Simulation summary

We ran r²SCAN on tetragonal Rb₂HgO₂ (I4/mmm) and found that its B/G is 2.31, its longitudinal wave speed c_L is 2.89 km s⁻¹, its transverse sound velocity is 1.52 km s⁻¹, its Debye-averaged speed of sound is 1.70 km s⁻¹, its T_Debye is 174 K and its minimal lattice thermal conductivity (k_min) is 0.39 W/(m K).
We ran r²SCAN on monoclinic Hf₂Zr₄Al₃N₃ (C2/c) and found that its free-carrier plasma frequency is 3.50 eV, its rms band velocity at the Fermi level is 4.60 ×10⁵ m/s, its λ × ρ_0 is 19.6 ×10⁻¹⁶ Ω m², its min. plasma freq. is 3.11 eV, its largest principal plasma frequency is 3.69 eV and its product of bulk resistivity and mean free path (ρ_0λ) along the optimal axis is 18.6 ×10⁻¹⁶ Ω m².
When triclinic C₂₀H₂₈CuN₁₀O₈ (P1̄) is calculated with r2SCAN+rVV10, the spacing between the uppermost valence band and the next one of like spin is 0.35 eV and the absolute energy difference between the majority- and minority-spin VBMs is 0.29 eV.
When monoclinic La₆SnAs₂Se₃ (C2/m) is calculated with r2SCAN+rVV10, the interband ε_2 at 3 eV is 7.1 and the interband ε_2 at 5 eV is 7.4.